Computed values

crystal; space group; case; method; remark; result; experimental value
GaSe; -; two-dimensional crystal; SCAN; -; electron affinity χ 3.64 eV; -
RhCo; R-3m; -; MS2; doubtful: it includes the strain energy of another functional's geometry; heat of formation 0.10 eV/atom; -
WVO4; Cmmm; -; PET-OMat-S (machine-learned potential); doubtful: it relaxed to a cell whose proportions differ from the given one's by over 8%; lowest zone-center optical phonon frequency (negative if imaginary) 154.6 1/cm; -
VMoO5; -; two-dimensional crystal, uniaxial ΔL/L0 = -1% along the in-plane direction orthogonal to a shortest lattice vector; r²SCAN; -; "E_strained − E_unstrained -4.003 meV/atom; uniaxial stress (tension positive) -0.298 N/m"; -
ZrPtS4; C2/m; uniaxial strain ε = -0.8% along [001]; LDA; -; computed smallest valence-to-conduction band gap at the same k-point 0.569 eV; -
Sc7GaN8; P2/m; -; HSEsol; -; computed smallest valence-to-conduction band gap at the same k-point 1.194 eV; -
Ga5AlAs6; Cm; -1% biaxial strain in the (001) plane; r²SCAN; -; "distance from Ga to its farthest first-shell neighbor 2.453 Å; perpendicular strain ε⊥ along the (001) normal 0.684 %"; -
WMo3S8; P-6m2; -; rev-vdW-DF2; without LO-TO splitting; highest phonon wavenumber at q = 0 (without LO–TO splitting) 461 1/cm; -
Mg2GeSnO6; Cc; +1.5% biaxial strain in the (100) plane; GGA-PBE; -; conduction-band effective mass 0.35 m_e; -
ScHf2Nb; Pmm2; (001) plane strained biaxially by -0.75%; GGA-PBE; -; "lattice parameter along the a axis 3.094 Å; unit-cell edge length b 4.951 Å; c-axis length 5.585 Å; D_calc 9.602 g/cm3; mean nearest-neighbor separation 3.028 Å; shortest center-to-vertex distance in the Hf coordination polyhedron 2.992 Å"; -
ZnAl2; P-3m1; -; LDA; without LO-TO splitting; highest phonon wavenumber at q = 0 (without LO–TO splitting) 276 1/cm; -
TaNbP2; Pmm2; uniaxial strain ε = +2% along [010]; GGA-PBE; doubtful; mean density of states in a window of roughly ±0.2 eV centred on EF 0.106 states/eV per atom; -
Fe4Ti4Ge5Sn2; Fmm2; -; GGA-PBE; -; V/N 15.5 A^3/atom; -
ScPb2TaO6; Amm2; -; r²SCAN; -; V/N 13.9 A^3/atom; -
hexagonal CdS; -; uniaxial strain ε = +1% along [11-20]; PET-MAD-S 1.6 (machine-learned potential); -; "E_strained − E_unstrained 0.303 meV/atom; uniaxial stress σ (positive in tension) 0.414 GPa"; -
GeBi2Te4; R-3m; (0001) plane strained biaxially by -3%; rVV10; -; computed bandgap 0.53 eV; unstrained GeBi2Te4 (R-3m): band gap = 0.18 eV
BaCaSn2O6; P4/mmm; -; GGA-PBEsol; -; V/N 13.6 A^3/atom; -
In3Ga3WO12; R3; +1% biaxial strain in the (0001) plane; r2SCAN+rVV10; -; V/N 11.4 A^3/atom; -
Fe2Pt3Ni; P2/m; sheared by +1.5% between the [001] and [010] axes; EAM (force field); -; "E_strained − E_unstrained 0.498 meV/atom; shear stress component 0.835 GPa"; -
CdHgSTe; R3m; (0001) plane strained biaxially by -3%; Stillinger-Weber (force field); -; V/N 28.1 A^3/atom; -
diamond (C); -; (111) plane strained biaxially by -1%; GGA-PBEsol; -; computed smallest valence-to-conduction band gap at the same k-point 5.380 eV; unstrained C (diamond, Fd-3m): smallest direct gap = 7.3 eV (298 K)
TlAu7O4; C2/m; -; r²SCAN; -; computed bandgap 1.04 eV; -
GaPN2O; Cm; +3% biaxial strain in the (001) plane; HSE06@PBE; -; computed bandgap 4.49 eV; -
Hf9W4Fe; P6_3/mmc; -; GGA-PBE; -; V/N 19.8 A^3/atom; -
Ta2CrC3; Immm; -; GGA-PBEsol; -; "lattice parameter along the a axis 3.097 Å; unit-cell edge length b 4.371 Å; c-axis length 9.159 Å; D_calc 12.05 g/cm3; mean nearest-neighbor separation 2.148 Å; shortest center-to-vertex distance in the Ta coordination polyhedron 2.159 Å"; -
RuCoNiSi6; I4mm; under an applied pressure of 6 GPa; rVV10; -; mean density of states in a window of roughly ±0.2 eV centred on EF 0.361 states/eV per atom; -
Cs2LiLaCl6; P4/mmm; P4/mmm order with 67% unlike pairs; GGA-PBE; -; relative energy vs. Fm-3m ordering 47.35 meV/atom; -
GaAlO3; R-3; +1.5% equibiaxial strain in (0001), other strain components zero; GGA-PBE; doubtful; E_strained − E_unstrained 6.592 meV/atom; -
HfO2; P4_2/nmc; uniaxial strain ε = +2% along [001]; PET-OMAD-S (machine-learned potential); without LO-TO splitting; highest phonon wavenumber at q = 0 (without LO–TO splitting) 658 1/cm; unstrained HfO2 (monoclinic, P21/c): highest zone-centre phonon = 774 cm⁻¹ (highest Raman-active mode, Raman spectroscopy)
WMoS2Se2; Cm; -; r2SCAN+rVV10; -; hole eff. mass (directional harmonic avg.) 0.779 m_e; -
GeFe2O4; Fd-3m; uniaxial strain ε = -1.6% along [111]; GGA-PBE; -; computed bandgap 0.00 eV; unstrained GeFe2O4 (spinel, Fd-3m): optical gap = 2.3 eV (single crystal, approximate, optical absorption edge)
PbMgI4; R-3m; -; rev-vdW-DF2; -; computed smallest valence-to-conduction band gap at the same k-point 1.839 eV; -